Simulation summary

1. rutile SnO2 (P42/mnm), +3% biaxial strain in the (001) plane, other dimensions held: PBE0 computed direct band gap 2.561 eV; vs measured: unstrained SnO2 (P42/mnm): band gap 3.54 eV
2. Mg2CdZnS4 (I-42m), +2.4% (001) biaxial strain: mBJ computed direct band gap 3.600 eV